H-terminated Ge(111) (one H per top Ge atom) with 2.4 H per nm² replaced by I, reaction H(surface) + HI(g) → I(surface) + H2(g), surface area of 1.25 nm² per cell by HSE06//r2SCAN+rVV10 (remark: r2SCAN+rVV10 missed its lab check on metals) → mean energy change of the reaction on going from zero to this coverage -0.81 eV, mean energy change of the reaction on going from 0.8 nm⁻² to this coverage -0.80 eV
H-terminated Si(110) (one H per top Si atom) with 7.2 H per nm² replaced by Cl, reaction H(surface) + 1/2 Cl2(g) → Cl(surface) + 1/2 H2(g), surface area of 1.25 nm² per cell by RPBE//r2SCAN+rVV10 (remark: r2SCAN+rVV10 missed its lab check on metals) → mean energy change of the reaction on going from zero to this coverage -1.29 eV
initially clean anatase TiO2(101) after adsorption of 1.7 HCl/nm², reaction HCl(g) → HCl(surface, split or whole), surface area of 1.16 nm² per cell by rev-vdW-DF2//r2SCAN+rVV10 (remark: not checked against measurements) → mean energy change of the reaction on going from zero to this coverage -0.98 eV, mean energy change of the reaction on going from 0.9 nm⁻² to this coverage -1.06 eV
initially bare Si0.5Ge0.5(100), with buckled dimers (p(2×2)), after adsorbing 1.6 Br per nm², reaction 1/2 Br2(g) → Br(surface), surface area of 1.23 nm² per cell by RPBE//r2SCAN+rVV10 (remark: r2SCAN+rVV10 missed its lab check on metals; one random arrangement of the alloy) → mean energy change of the reaction on going from zero to this coverage -1.73 eV
(0001) surface of β-Si3N4 at initial F and NH coverages of 6.0 and 6.0 nm⁻², respectively, after substitution of 3 F for each of 0.7 N atoms per nm², reaction N(surface) + 3 HF(g) → 3 F(surface) + NH3(g), surface area of 1.50 nm² per cell by rev-vdW-DF2//r2SCAN+rVV10 (remark: not checked against measurements; a rebuilt layer, which a real surface needn't reach) → mean energy change of the reaction on going from zero to this coverage -2.29 eV
(100) face of cubic TaN carrying 20.8 adsorbed chlorine atoms per nm², with no adsorbates beforehand, reaction 1/2 Cl2(g) → Cl(surface), surface area of 0.77 nm² per cell by RPBE//r2SCAN+rVV10 (remark: not checked against measurements; a rebuilt layer, which a real surface needn't reach; r2SCAN+rVV10's magnetism here may be an artefact; the slab may be too thin; the starting surface has a lower form) → mean energy change of the reaction on going from zero to this coverage -1.72 eV, mean energy change of the reaction on going from 15.6 nm⁻² to this coverage -1.23 eV
fluorinated α-Al2O3(0001), with 15.3 bridging F per nm², after replacing 0.7 O per nm² by 2 F each, reaction O(surface) + 2 HF(g) → 2 F(surface) + H2O(g), 1.37 nm² cell by HSE06//r2SCAN+rVV10 (remark: not checked against measurements; a rebuilt layer, which a real surface needn't reach) → mean energy change of the reaction on going from zero to this coverage -0.03 eV
Br/Ir(111) with 5.2 Br atoms nm⁻² adsorbed on the originally clean surface, reaction Br(g) → Br(surface), surface area of 0.76 nm² per cell by RPBE//r2SCAN+rVV10 (remark: r2SCAN+rVV10 missed its lab check) → mean energy change of the reaction on going from zero to this coverage -2.24 eV
fluorinated wurtzite ZnO(0001), with 5.6 bridging F per nm², after adsorbing 0.9 HF per nm², reaction HF(g) → HF(surface, split or whole), 1.08 nm² cell by RPBE//r2SCAN+rVV10 (remark: not checked against measurements; a rebuilt layer, which a real surface needn't reach; the polar slab has an unscreened field) → mean energy change of the reaction on going from zero to this coverage -1.18 eV
AlN(0001) (initially 0.75 ML NH2 + 0.25 ML NH3 filling the Al top sites) with 9.0 F atoms per nm² in place of NH2, reaction NH2(surface) + HF(g) → F(surface) + NH3(g), surface area of 1.00 nm² per cell by r2SCAN+rVV10 (remark: not checked against measurements; the polar slab has an unscreened field) → mean energy change of the reaction on going from zero to this coverage -1.39 eV, mean energy change of the reaction on going from 6.0 nm⁻² to this coverage -1.08 eV
initially bare TiN(111), ending in Ti, after replacing 6.5 N per nm² by 3 Cl each, reaction N(surface) + 3/2 Cl2(g) → 3 Cl(surface) + 1/2 N2(g), surface area of 0.93 nm² per cell by rev-vdW-DF2//r2SCAN+rVV10 (remark: not checked against measurements; a rebuilt layer, which a real surface needn't reach; its electronic state is in doubt; r2SCAN+rVV10's magnetism here may be an artefact; the slab may be too thin) → mean energy change of the reaction on going from zero to this coverage -4.42 eV
N/Cu(110) with 5.6 N atoms nm⁻² adsorbed on the originally clean surface, reaction NH3(g) → N(surface) + 3/2 H2(g), surface area of 0.72 nm² per cell by r2SCAN+rVV10 (remark: this method missed its lab check; a rebuilt layer, which a real surface needn't reach) → mean energy change of the reaction on going from zero to this coverage 1.39 eV
Cl/Pd(110) with 14.0 Cl atoms nm⁻² adsorbed on the originally clean surface, reaction HCl(g) → Cl(surface) + 1/2 H2(g), surface area of 0.86 nm² per cell by RPBE//r2SCAN+rVV10 (remark: r2SCAN+rVV10 missed its lab check; a rebuilt layer, which a real surface needn't reach; its electronic state is in doubt; r2SCAN+rVV10's magnetism here may be an artefact) → mean energy change of the reaction on going from zero to this coverage 0.02 eV
S/Mo(110) with 10.7 S atoms nm⁻² adsorbed on the originally clean surface, reaction S(g) → S(surface), surface area of 0.84 nm² per cell by r2SCAN+rVV10 (remark: this method missed its lab check) → mean energy change of the reaction on going from zero to this coverage -5.65 eV
bromine-modified NiSi(010) (initially bare, 14.2 adsorbed Br/nm², Pnma indexing with b as the smallest lattice constant), reaction Br(g) → Br(surface), surface area of 1.13 nm² per cell by rev-vdW-DF2//r2SCAN+rVV10 (remark: not checked against measurements; a rebuilt layer, which a real surface needn't reach; the starting surface has a lower form) → mean energy change of the reaction on going from zero to this coverage -2.51 eV
reconstructed bare β-Ga2O3(010) after substitution of Cl for O (7.3 O sites per nm², 2 Cl per site), reaction O(surface) + Cl2(g) → 2 Cl(surface) + 1/2 O2(g), surface area of 1.37 nm² per cell by RPBE//r2SCAN+rVV10 (remark: not checked against measurements; a rebuilt layer, which a real surface needn't reach) → mean energy change of the reaction on going from zero to this coverage -0.38 eV
GaN(0001) (initially 0.75 ML OH + 0.25 ML H2O filling the Ga top sites) with 2.9 Cl atoms per nm² in place of OH, reaction OH(surface) + HCl(g) → Cl(surface) + H2O(g), surface area of 1.05 nm² per cell by r2SCAN+rVV10 (remark: not checked against measurements; the polar slab has an unscreened field; the starting surface has a lower form) → mean energy change of the reaction on going from zero to this coverage -0.57 eV, mean energy change of the reaction on going from 1.0 nm⁻² to this coverage -0.53 eV
O-covered RuAl(110) at a coverage of 23.9 O atoms/nm², starting from the clean surface, reaction O(g) → O(surface), surface area of 1.00 nm² per cell by rev-vdW-DF2//r2SCAN+rVV10 (remark: r2SCAN+rVV10 missed its lab check; a rebuilt layer, which a real surface needn't reach; r2SCAN+rVV10's magnetism here may be an artefact) → mean energy change of the reaction on going from zero to this coverage -6.87 eV
initially bare a-HfO2 with 2.5 HCl adsorbed per nm², reaction HCl(g) → HCl(surface, split or whole), surface area of 1.20 nm² per cell by HSE06//r2SCAN+rVV10 (remark: not checked against measurements; a rebuilt layer, which a real surface needn't reach; one patch of a glass that a learned potential made) → mean energy change of the reaction on going from zero to this coverage -1.76 eV, mean energy change of the reaction on going from 0.8 nm⁻² to this coverage -1.41 eV
originally bare rutile-type SnO2(110) slab with 1.6 O nm⁻² removed and 2 Cl added in place of each, reaction O(surface) + Cl2(g) → 2 Cl(surface) + 1/2 O2(g), surface area of 1.29 nm² per cell by r2SCAN+rVV10 (remark: not checked against measurements; sensitive to the slab's thickness) → mean energy change of the reaction on going from zero to this coverage -1.79 eV
initially bare ZrO2(-111) (monoclinic phase), 1.5 O/nm² exchanged, 2 F in for every O out, reaction O(surface) + F2(g) → 2 F(surface) + 1/2 O2(g), surface area of 1.33 nm² per cell by r2SCAN+rVV10 (remark: not checked against measurements) → mean energy change of the reaction on going from zero to this coverage -5.74 eV
HF/hydroxylated In2O3(111) (bixbyite, 0.6 HF per nm² adsorbed on a surface with 3.4 bridging OH per nm²), reaction HF(g) → HF(surface, split or whole), surface area of 1.78 nm² per cell by RPBE//r2SCAN+rVV10 (remark: not checked against measurements) → mean energy change of the reaction on going from zero to this coverage -0.96 eV
Cl/Ru(0001) with 7.9 Cl atoms nm⁻² adsorbed on the originally clean surface, reaction HCl(g) → Cl(surface) + 1/2 H2(g), surface area of 0.76 nm² per cell by r2SCAN+rVV10 (remark: this method missed its lab check) → mean energy change of the reaction on going from zero to this coverage -1.52 eV
H/Ni(100) with 12.5 H atoms nm⁻² adsorbed on the originally clean surface, reaction H(g) → H(surface), surface area of 0.96 nm² per cell by RPBE//r2SCAN+rVV10 (remark: r2SCAN+rVV10 missed its lab check; its electronic state is in doubt) → mean energy change of the reaction on going from zero to this coverage -2.66 eV
F/Al(100) with 3.1 F atoms nm⁻² adsorbed on the originally clean surface, reaction HF(g) → F(surface) + 1/2 H2(g), surface area of 1.27 nm² per cell by r2SCAN+rVV10 (remark: this method missed its lab check; a rebuilt layer, which a real surface needn't reach) → mean energy change of the reaction on going from zero to this coverage -1.83 eV
Cl/Ag(100) with 12.0 Cl atoms nm⁻² adsorbed on the originally clean surface, reaction Cl(g) → Cl(surface), surface area of 1.33 nm² per cell by rev-vdW-DF2//r2SCAN+rVV10 (remark: r2SCAN+rVV10 missed its lab check; a rebuilt layer, which a real surface needn't reach) → mean energy change of the reaction on going from zero to this coverage -2.77 eV
rearranged form of amorphous SiO2 with F, after replacing 2.1 O per nm² by 2 F each, reaction O(surface) + 2 HF(g) → 2 F(surface) + H2O(g), 1.45 nm² cell by RPBE//r2SCAN+rVV10 (remark: not checked against measurements; one patch of a glass that a learned potential made) → mean energy change of the reaction on going from zero to this coverage -1.01 eV, mean energy change of the reaction on going from 1.4 nm⁻² to this coverage -0.79 eV
NiO(100), initially unterminated, after 2.9 O/nm² were exchanged for 2 Cl each, reaction O(surface) + Cl2(g) → 2 Cl(surface) + 1/2 O2(g), surface area of 1.38 nm² per cell by RPBE//r2SCAN+rVV10 (remark: not checked against measurements; a rebuilt layer, which a real surface needn't reach) → mean energy change of the reaction on going from zero to this coverage -0.61 eV